A Ga atom (bonded to 5 O; 2.43 Å from the defect) at interstitial H (charge -1; as a hydroxyl; nearest metals Ga at 2.4 Å, Ga at 2.4 Å, In at 2.6 Å, In at 2.7 Å and In at 2.9 Å) in amorphous InGaZnO4 (cooled at 3 K/ps) was studied in r²SCAN (remark: such values missed their lab check; a learned potential made the glass; metals trap two of the electrons, and in HSE06 such forms are almost never as stable as charge +1), where its ⁷¹Ga quadrupolar coupling constant C_Q equals -16.4 MHz and its asymmetry parameter of the nuclear quadrupole interaction equals 0.68.

Within r²SCAN, a Ga atom (bonded to 4 O; 3.48 Å from the defect) (the lower in coupling of 2 such) at interstitial H (charge +1; as a hydroxyl; nearest metals Zn at 2.3 Å, Zn at 2.3 Å, In at 2.6 Å, Ga at 2.8 Å and In at 3.0 Å) in amorphous In-Ga-Zn oxide (In:Ga:Zn = 2:1:1) (remark: such values missed their lab check; a learned potential made the glass; the sign means little, as η is near 1) is found to have a ⁷¹Ga quadrupolar coupling constant C_Q of -17.7 MHz and an asymmetry parameter of the nuclear quadrupole interaction of 0.90.

A Ga atom (bonded to 4 O; 2.10 Å from the defect) at an O vacancy (charge +2; the missing O was bonded to 2 In, 1 Ga and 1 Zn; nearest metals Ga at 2.1 Å, In at 2.3 Å, Zn at 2.5 Å, In at 2.7 Å and Ga at 3.6 Å) in amorphous 1:3:2 indium-gallium-zinc oxide was studied in r²SCAN (remark: such values missed their lab check; a learned potential made the glass; includes a lasting rearrangement of the glass), where its ⁷¹Ga quadrupolar coupling constant C_Q equals 20.8 MHz and its asymmetry parameter of the nuclear quadrupole interaction equals 0.55.

A Ga atom (bonded to 4 O at 1.83 to 1.88 Å) in amorphous 2:2:1 indium-gallium-zinc oxide (quenched structure 6, no defects) was studied in r²SCAN (remark: such values missed their lab check; a learned potential made the glass), where its ⁷¹Ga quadrupolar coupling constant C_Q equals -12.8 MHz and its asymmetry parameter of the nuclear quadrupole interaction equals 0.50.

A Ga atom (bonded to 4 O at 1.84 to 1.88 Å) in amorphous 1:1:2 indium-gallium-zinc oxide (quenched structure 6, no defects) was studied in r2SCAN with semicore states (remark: such values missed their lab check; a learned potential made the glass; the sign means little, as η is near 1), where its ⁷¹Ga quadrupolar coupling constant C_Q equals 12.2 MHz.

Within r²SCAN, a Ga atom (bonded to 4 O; 3.61 Å from the defect) at interstitial H (charge -1; as a hydroxyl; nearest metals Zn at 2.5 Å, Zn at 2.7 Å, Zn at 2.8 Å, Ga at 2.9 Å and Ga at 3.0 Å) in amorphous oxide of Ga and Zn in the atomic ratio 1:2 (remark: such values missed their lab check; a learned potential made the glass; it may ionize in a larger cell; metals trap two of the electrons, and in HSE06 such forms are almost never as stable as charge +1) is found to have a ⁷¹Ga quadrupolar coupling constant C_Q of 31.1 MHz and an asymmetry parameter of the nuclear quadrupole interaction of 0.73.

Within LAK on r2SCAN geometries, a Ga atom (with a share of the trapped electrons; neighbours O at 1.90, 1.90 and 1.96 Å; H at 1.86 Å; nearest metal Ga at 2.43 Å; 1.58 Å from the defect) at an O vacancy holding one H (charge -1; as H on metal; the missing O was bonded to 3 Ga; nearest metals Ga at 1.6 Å, Ga at 1.8 Å, Ga at 2.1 Å, Ga at 3.4 Å and Ga at 3.4 Å) in amorphous oxide of Ga and Zn in the atomic ratio 5:1 (remark: such values missed their lab check; a learned potential made the glass; metals trap two of the electrons, and in HSE06 such forms are almost never as stable as charge +1) is found to have a ⁷¹Ga quadrupolar coupling constant C_Q of -21.4 MHz and an asymmetry parameter of the nuclear quadrupole interaction of 0.13.

Within HSE06 on r2SCAN geometries, a Ga atom (bonded to 4 O; 3.47 Å from the defect) at interstitial H (charge -1; as a hydroxyl; nearest metals Zn at 2.3 Å, Ga at 2.5 Å, In at 2.7 Å, In at 2.7 Å and In at 2.7 Å) in amorphous 3:2:1 indium-gallium-zinc oxide (remark: such values missed their lab check; a learned potential made the glass; it may ionize in a larger cell; metals trap two of the electrons, and in HSE06 such forms are almost never as stable as charge +1; includes a lasting rearrangement of the glass) is found to have a ⁷¹Ga quadrupolar coupling constant C_Q of -15.9 MHz.

A Ga atom (bonded to 6 O; 3.35 Å from the defect) at interstitial H (charge -1; as H on metal; nearest metals In at 1.8 Å, In at 2.1 Å, Ga at 2.9 Å, In at 3.0 Å and Ga at 3.4 Å) in amorphous 2:3:1 indium-gallium-zinc oxide was studied in HSE06 on r2SCAN geometries (remark: such values missed their lab check; a learned potential made the glass; usually not the lowest form at this charge), where its ⁷¹Ga quadrupolar coupling constant C_Q equals 9.5 MHz.

Within r²SCAN, a Ga atom (bonded to 4 O; 3.52 Å from the defect) at interstitial H (charge +1; as a hydroxyl; nearest metals Ga at 2.4 Å, Ga at 2.5 Å, Ga at 2.6 Å, Ga at 2.6 Å and Ga at 2.7 Å) in Ga2O3 in the amorphous state (remark: such values missed their lab check; a learned potential made the glass) is found to have a ⁷¹Ga quadrupolar coupling constant C_Q of -14.3 MHz and an asymmetry parameter of the nuclear quadrupole interaction of 0.06.

Within r²SCAN, a Ga atom (bonded to 4 O; 2.45 Å from the defect) at interstitial H (charge -1; as a hydroxyl; nearest metals Zn at 2.3 Å, Ga at 2.5 Å, In at 2.5 Å, Zn at 2.7 Å and Ga at 2.8 Å) in amorphous 4:1:1 indium-gallium-zinc oxide (remark: such values missed their lab check; a learned potential made the glass; it may ionize in a larger cell; metals trap two of the electrons, and in HSE06 such forms are almost never as stable as charge +1; the sign means little, as η is near 1) is found to have a ⁷¹Ga quadrupolar coupling constant C_Q of -14.1 MHz and an asymmetry parameter of the nuclear quadrupole interaction of 0.97.

Within HSE06 on r2SCAN geometries, a Ga atom (bonded to 6 O; 2.82 Å from the defect) at interstitial H (charge +1; as a hydroxyl; nearest metals Ga at 2.3 Å, Ga at 2.4 Å, Ga at 2.5 Å, Ga at 2.8 Å and Ga at 3.4 Å) in amorphous In-Ga oxide (In:Ga = 1:5) (remark: such values missed their lab check; a learned potential made the glass; includes a lasting rearrangement of the glass) is found to have a ⁷¹Ga quadrupolar coupling constant C_Q of 15.3 MHz.

Within r²SCAN, a Ga atom (bonded to 6 O; 3.69 Å from the defect) at an O vacancy holding one H (charge +1; as H on metal; the missing O was bonded to 4 In; nearest metals In at 2.2 Å, In at 2.3 Å, In at 2.4 Å, In at 2.5 Å and In at 3.7 Å) in amorphous In-Ga oxide (In:Ga = 1:1) (remark: such values missed their lab check; a learned potential made the glass) is found to have a ⁷¹Ga quadrupolar coupling constant C_Q of 26.2 MHz and an asymmetry parameter of the nuclear quadrupole interaction of 0.61.

A Ga atom (bonded to 4 O; 3.24 Å from the defect) at interstitial H (charge -1; as H on metal; nearest metals Ga at 1.6 Å, Ga at 1.7 Å, Ga at 2.9 Å, Ga at 3.1 Å and Ga at 3.2 Å) in amorphous 1:4:1 indium-gallium-zinc oxide was studied in LAK on r2SCAN geometries (remark: such values missed their lab check; a learned potential made the glass; usually not the lowest form at this charge), where its ⁷¹Ga quadrupolar coupling constant C_Q equals 19.4 MHz.

Within LAK on r2SCAN geometries, a Ga atom (bonded to 4 O; to 5 O without the defect; 3.97 Å from the defect) at an O vacancy holding one H (charge +1; as H on metal; the missing O was bonded to 1 In, 2 Ga and 1 Zn; nearest metals Ga at 1.8 Å, Ga at 2.1 Å, In at 2.2 Å, Zn at 2.4 Å and Zn at 3.6 Å) in amorphous 1:2:1 indium-gallium-zinc oxide (remark: such values missed their lab check; a learned potential made the glass) is found to have a ⁷¹Ga quadrupolar coupling constant C_Q of -15.5 MHz.

A Ga atom (bonded to 4 O at 1.84 to 1.88 Å) in amorphous In-Ga-Zn oxide (In:Ga:Zn = 2:1:2) (defect-free, quenched sample 4) was studied in LAK on r2SCAN geometries (remark: such values missed their lab check; a learned potential made the glass), where its ⁷¹Ga quadrupolar coupling constant C_Q equals 24.1 MHz.